Computed values

1. Ba2Pd6InP [R-3m]: DFT (r2SCAN) bulk modulus 82 GPa
2. LaCoPN [P4/nmm]: DFT (r2SCAN) bulk modulus 164 GPa
3. KNa3WO5 [C2/m]: DFT (r2SCAN) bulk modulus 55 GPa
4. Sr3In2Sn4 [C2/m]: DFT (r2SCAN) bulk modulus 38 GPa
5. YNb2N4 [Cmcm]: DFT (r2SCAN) bulk modulus 255 GPa
6. Cu2TeSe3 [Cc]: DFT (r2SCAN) bulk modulus 44 GPa
7. LaTiSb2 [P4/nmm]: r2SCAN+rVV10 bulk modulus 73 GPa
8. La4Si7 [C2221]: DFT (r2SCAN) bulk modulus 77 GPa